Simulation summary

With HSE06, we obtain for substitutional Ge on the Si site in alpha-quartz SiO2 (charge -1, spin 1/2, about C1 symmetry, nucleus: Si with 4 O at 1.60 to 1.64 Å, 2.97 Å from the atom with the most spin) (remark: a lower, rearranged state exists; the isotropic part lacks core polarization) an eigenvalue of A(²⁹Si) closest to zero of 9.72 MHz, a ²⁹Si principal hyperfine coupling constant (intermediate in magnitude) of 11.0 MHz and a ²⁹Si A-tensor eigenvalue of greatest magnitude of 11.7 MHz.

Calculations on Sn on In's site next to a vacancy of Zn in InGaZnO4 (space group P2/m) (with its cations ordered, in its lowest form at each charge) with DD-r²SCAN (remark: not checked against measurements) yield a V_rel (q = -1, EF = VBM) of -3.2 Å³, an Ω_rel for q = -1 with EF at the conduction-band minimum of -6.9 Å³, a strain derivative of the defect formation energy, dE_f/dε, for biaxial tension in the (001) plane, q = -1, EF at the VBM of -40 meV/% and a strain derivative of the defect formation energy under uniaxial tension along [100], charge state -1, Fermi level at the VBM of -10 meV/%.

Calculations on an In atom (bonded to 5 O at 2.06 to 2.21 Å) in amorphous 2:1:2 indium-gallium-zinc oxide (pristine, quenched model 2) with r²SCAN with semicore states (remark: such values missed their lab check, which had only other elements; a learned potential made the glass) yield a ¹¹⁵In quadrupolar coupling constant C_Q of 121 MHz.

Calculations on MoOCl4 adsorbed on a full inhibitor layer of (dimethylamino)trimethylsilane (bound by SiMe3(NMe2) + H* → SiC3H9* + C2H7N; 2.7 per nm²) on amorphous Al2O3 film surface with an areal OH density of 7.2/nm² (1.11 nm² of surface per supercell) with transition-state theory on HSE06-D3(BJ)//r²SCAN+rVV10 (remark: not checked against measurements; one patch of a glass that a learned potential made; the slab has a lower form; with estimated vibrations) yield a kB T² d ln k_des/dT for molecular desorption at 400 °C of 0.72 eV, a log10[k_des,mol (s⁻¹)] at 250 °C of 9.6, a log10[k_des,mol (s⁻¹)] at 400 °C of 11.2 and a log10[k_des,mol (s⁻¹)] at 550 °C of 12.1.

With LAK on r²SCAN geometries, we obtain for an O atom (bonded to 3 Ga; 2.66 Å from the defect) at an O vacancy (charge +2; the missing O was bonded to 2 In and 1 Ga; nearest metals In at 2.2 Å, In at 2.4 Å, Ga at 2.8 Å, Ga at 3.1 Å and Ga at 3.4 Å) in a-InGaO (In:Ga = 1:1) (remark: such values missed their lab check; a learned potential made the glass; includes a lasting rearrangement of the glass) a ¹⁷O quadrupole coupling C_Q (eQV_zz/h) of 4.16 MHz.

Calculations on Mo(NMe2)4 adsorbed on Si(100)-(2×1), with one OH and one H on each dimer, and every OH on the same side of the row (coverage 0.85 per nm², intact) with r²SCAN+rVV10 (remark: the gap nearly closes, so it's sensitive to the cell and method) yield a Q_Bader(adsorbate), net of 0.11 e and a change in vacuum level on adsorption of -0.64 eV.

With BEEF-vdW on rev-vdW-DF2 geometries, we obtain for an ordered monolayer of the amine C12H27N (R-NH2 → RNH2*, R = dodecyl) on bare monoclinic HfO2(001) substrate (2-molecule cell, 2.53 molecules/nm²) (remark: this kind of calculation missed its lab check; such changes were mostly too negative; includes a rearrangement of the surface) a coating-induced vacuum level shift without band bending of -1.60 eV.

With r²SCAN+rVV10//rev-vdW-DF2, we obtain for Cp-covered Mo(321) (slab area 1.67 × 10⁻¹⁴ cm² per cell) (remark: not checked against measurements) an E_f per adsorbate at 4.2 nm⁻² (average, referenced to CH4(g) and H2(g)) of 4.63 eV.

With harmonic transition-state theory on optB88-vdW//rev-vdW-DF2, we obtain for NH3* → NH2* + H* on Rh(111) already carrying 7.9 × 10¹⁴ NH/cm² (slab area 1.01 × 10⁻¹⁴ cm² per cell) (remark: the same calculation in rev-vdW-DF2 missed its lab check on clean surfaces' barriers; the layer rearranges into a higher form than its reference, and a lower one may exist) a log10 of the rate constant of the forward reaction in s⁻¹ at 200 °C of -1.1, a log10 of the rate constant of the forward reaction in s⁻¹ at 300 °C of 1.0, a log10 of the rate constant of the forward reaction in s⁻¹ at 400 °C of 2.5, a log10 of the reverse reaction rate per site in s⁻¹ at unit coverages and 300 °C of 10.9 and a common logarithm of the reaction probability per surface collision from the gas phase at 300 °C, layer blocking not included of -10.3.

Calculations on HfCl4 adsorbed on a full inhibitor layer of butylamine (bound by BuNH2 → C4H10N* + ½ H2; 2.5 per nm²), less one molecule per cell, on bare Ru(0001) (1.57 nm² cell) with optB88-vdW//r²SCAN+rVV10 (remark: not checked against measurements) yield an E_ads of the molecule (negative = bound) of -2.66 eV.

Calculations on the gas-phase dissociative electron attachment e⁻ + In(CH2tBu)Cl2 → In(CH2tBu)Cl + Cl⁻ with ωB97M-V//ωB97X-D3(BJ) (remark: not checked against measurements) yield a thermochemical threshold at 0 K of 0.41 eV.

With ωB97M-V//ωB97X-D3(BJ), we obtain for the gas-phase dissociative electron attachment e⁻ + Si(iPr)F3 → SiF3 + iPr⁻ (remark: not checked against measurements) a thermochemical threshold at 0 K of 4.36 eV.

With r2SCAN, we obtain for a Zn atom (bonded to 4 O; 3.60 Å from the defect) at an O vacancy (charge 0; the missing O was bonded to 2 Ga and 1 Zn; nearest metals Ga at 1.4 Å, Ga at 1.6 Å, Zn at 1.7 Å, Ga at 3.1 Å and Ga at 3.5 Å) in amorphous In-Ga-Zn oxide (In:Ga:Zn = 1:1:4) (remark: not checked against measurements; a learned potential made the glass; with the core hole its sign may differ) a Zn 1s binding energy shift in the initial-state approximation, relative to the Zn mean in the pristine film of -0.05 eV and a Zn 1s binding energy shift without final-state effects, relative to the same atom in the absence of the defect of 0.02 eV.

With r2SCAN, we obtain for an O atom (neighbours Ga at 1.84 Å (which has 4 O), Zn at 1.94 Å (4 O), In at 2.06 Å (5 O); 2.62 Å from the defect) at an O vacancy (charge +1; the missing O was bonded to 1 In, 1 Ga and 2 Zn; nearest metals Zn at 2.2 Å, Ga at 2.3 Å, In at 2.5 Å, Zn at 2.7 Å and Zn at 2.9 Å) in amorphous 1:1:2 indium-gallium-zinc oxide (remark: a learned potential made the glass; this form is never the stable one in HSE06) a s contribution to the local spin moment in the PAW sphere of 0.008 electrons and a p-orbital spin population in the atom's PAW sphere of 0.044 electrons.

With r²SCAN + Boltzmann transport with a constant mean free path, we obtain for Sc5 Si3 (space group P63/mcm) (r2SCAN-relaxed structure) (remark: this method missed its lab check) an ordinary RH at 295 K (H ∥ a, low-field limit, negative if electron-like) of -3.44 ×10⁻¹⁰ m³/C, an ordinary Hall coefficient R0 in the low-field limit (T = 295 K, H ∥ c, negative for electrons) of -11.8 ×10⁻¹⁰ m³/C and an ordinary ⟨RH⟩ (295 K, B → 0, orientation average) of -6.22 ×10⁻¹⁰ m³/C.

With rev-vdW-DF2//r²SCAN+rVV10, we obtain for the reaction GeH4(g) → GeH3* + H* (dissociative adsorption; GeH3 goes to the Ge atom and H to the Si atom) at the two atoms of one dimer (bare Si and bare Ge) on clean Si(001)-2×1 (2.36 nm² cell) (remark: r2SCAN+rVV10 missed its lab check on barriers) an activation energy from the adsorbed state of 0.49 eV, an ETS relative to separated reactants of 0.02 eV, an Ea,rev of 1.83 eV and an overall activation energy, largest rise from any state to a later one of 0.49 eV.

Calculations on the reaction MoO(OH)Cl2* → MoO2Cl2* + H* on Si-terminated hexagonal MoSi2(10-11) with optB88-vdW//rev-vdW-DF2 (remark: the same calculation in rev-vdW-DF2 missed its lab check) yield an Ea from the adsorbed reactant of 0.72 eV.

With DD-PBE0, we obtain for one extra H2O molecule (intact or dissociated into two OH groups) in amorphous In-Ga-Zn-O (In:Ga:Zn = 3:1:2) (remark: a learned potential made the glass; not checked against measurements, and a related check on crystals missed) a standard deviation over sites beside voids of the energy as two hydroxyls less that as the whole molecule of 0.46 eV.

With DD-r²SCAN, we obtain for a N monovacancy in Al1 N1 (total magnetic moment 0 μB for q = -1 and 1 μB for q = -2) (remark: the spin is unsure) a (-1/-2) defect level above the top of the valence band of 5.77 eV and a (-1/-2) defect level below the bottom of the conduction band of 0.88 eV.

With rev-vdW-DF2//r²SCAN+rVV10, we obtain for the removal of one surface atom as InCl3(g) on chlorine-modified In2O3(111) (bixbyite, bare starting surface, 1.7 substitutions/nm², each replacing one O with 2 Cl) (periodic surface cell, 1.78 nm² in area) (remark: not checked against measurements; an upper bound) a removal energy at the easiest site found, with any ligands taken from the surface of 5.25 eV.

Calculations on the gas-phase dissociation InMe2(iPr)⁺ → InMe(iPr) + CH3⁺ with ωB97M-V//ωB97X-D3(BJ) (remark: not checked against measurements) yield a reaction energy for dissociation at 0 K of 5.19 eV.

With LDA, we obtain for monoclinic Hf0.5Zr0.5O2, space group P21/c, with Ce substituted on 6.25% of the cation sublattice (in-plane cell vectors of the polar phase's (111) plane scaled by +2% biaxial strain, own orientation of lowest energy, one special quasi-random Hf15Zr15Ce2O64 cell) (remark: not checked against measurements) a minimum pseudocubic lattice parameter of 4.935 angstrom, a second-longest pseudocubic lattice parameter of 5.077 angstrom and a max(apc, bpc, cpc) of 5.303 angstrom.

With r²SCAN+rVV10 on rescaled rev-vdW-DF2 geometries, we obtain for substitutional Ta at a site 5.4 Å below the Cu(100) surface (remark: the same calculation in rev-vdW-DF2 missed its lab check on pure metals) a formation energy of substitutional Ta on the Cu site (referenced to the elemental solids) of 1.22 eV.

Calculations on an O atom (bonded to C, and to Ti of the surface) of intact adsorbed HCOOH on clean TiN(100) (0.86 nm⁻² coverage) with r²SCAN on r²SCAN+rVV10 geometries (remark: at best metastable, as a reacted form is lower) yield a ground-state Bader charge of O of -1.24 e, a Bader charge on O in the core-hole state, including the charge of the hole of -0.77 e and a ΔN_Bader of the adsorbate (core-hole state minus ground state, overestimates charge transfer) of 0.78.